Calculated properties

Task: estimate the r2SCAN result for KBe2(BO3)F2 (potassium fluoroboratoberyllate) [No. 167].
Answer: formation energy -3.04 eV/atom

Task: estimate the r2SCAN result for ThPt2Si [Pnma].
Answer: formation energy -1.15 eV/atom

Task: estimate the r2SCAN result for Mn5Ge3N8 [No. 1].
Answer: formation energy -0.38 eV/atom

Q: What does PBE give for NaLiSb2O4 [No. 7]?
A: The formation energy is -1.52 eV/atom.

Q: What does r²SCAN+rVV10 give for Ba2SnTe3 [No. 44]?
A: The formation energy is -1.45 eV/atom.

Q: What does PBE give for Ta2ReRuSb2 [No. 122]?
A: The formation energy is -0.08 eV/atom.

Q: What does r²SCAN+rVV10 give for Li10Tl2S7 [No. 160]?
A: The formation energy is -1.24 eV/atom.

Q: What does r2SCAN give for Sr3Ho4O9 [No. 146]?
A: The formation energy is -3.53 eV/atom.

Q: What does r²SCAN+D4 give for NCl5 [R3m]?
A: The formation energy is 0.20 eV/atom.

Q: What does r²SCAN+U give for Ni2(BO3)F [No. 33]?
A: The formation energy is -1.99 eV/atom.

Task: estimate the r2SCAN result for UB [No. 38].
Answer: formation energy -0.39 eV/atom

Q: What does r2SCAN give for NaTa2NbO6 [No. 71] (treated as non-magnetic)?
A: The formation energy is -2.79 eV/atom.

Task: estimate the r2SCAN result for Li6TiO5 [No. 107].
Answer: formation energy -2.41 eV/atom

Task: estimate the PBE result for Ta2ReOs [No. 225].
Answer: formation energy -0.34 eV/atom

Q: What does PBE give for Dy3Co11B4 [P6/mmm]?
A: The formation energy is -0.37 eV/atom.

Q: What does PBE give for NaBaLuCl6 [No. 163]?
A: The formation energy is -2.30 eV/atom.